First-principles data

aqueous [In(C2H3N3)(H2O)5]³⁺, octahedral, singlet, ligand bound by 1 ring N, protonated at ring N; ligand, in any protonation state: 1,2,4-triazole / B3LYP-D4/C-PCM with no outer waters / In–N_ring bond distance: 2.194 Å / distance from In to the nearest coordinated water oxygen: 2.203 Å / max. indium–water bond length r(In–Ow): 2.220 Å